{"compound": "short-circuited SrVO3/KNbO3/SrVO3 (001) capacitor with a tetragonal P4mm film and VO2-terminated electrodes", "system": "17 cation planes thick, ending in KO, cubic perovskite SrVO3 strained to fit the film, abrupt single-domain model, at the interface that the polarization points toward", "method": "r2SCAN+rVV10", "remark": "not checked against measurements", "d_int (last cation plane of the film to first plane of the electrode) [Å]": 1.90, "first-layer buckling of the electrode [Å]": 0.04, "Bader charge summed over the near half of the electrode, per interface area [e/nm²]": 0.32, "⟨q_Bader⟩ of the film's outermost O atoms [e]": -1.16, "max. height of film O above the film's terminating cation layer [Å]": -0.07}
{"compound": "a shorted capacitor of polar (Pca21) Hf0.5Zr0.5O2 (111) between Ru(0001) electrodes", "system": "6 cation planes thick, ordered alloy, hcp Ru strained to fit the film, abrupt single-domain model, polarization counted from cubic fluorite, with La in place of all the outermost cations and 1/2 O removed for each outermost cation at its top interface, polarized toward the top interface, at the interface that the polarization points away from", "method": "r2SCAN+rVV10", "remark": "not checked against measurements", "d_int (last cation plane of the film to first plane of the electrode) [Å]": 2.89, "first-layer buckling of the electrode [Å]": 0.15, "Bader charge summed over the near half of the electrode, per interface area [e/nm²]": 1.36, "⟨q_Bader⟩ of the film's outermost O atoms [e]": -1.24, "max. height of film O above the film's terminating cation layer [Å]": 0.98}